Computed values

| Compound | Case | Functional | Remark | Unit-cell length along the armchair direction [Å] | Unit-cell length along the zig-zag direction [Å] | Separation of the two outermost atomic planes [Å] | off-centre shift of the cations in the armchair direction [Å] | 2D electric polarization in the plane of the sheet [pC/m] | Electrostatic potential jump across the slab, top minus bottom vacuum [V] |
|---|---|---|---|---|---|---|---|---|---|
| an SnS-type monolayer of SnSiS2 (Si and S above, Sn and S below) | relaxed from a polar start | LDA | not checked against measurements; another form is lower than the polar one | 4.274 | 3.620 | 2.74 | 0.471 | 438 | -1.012 |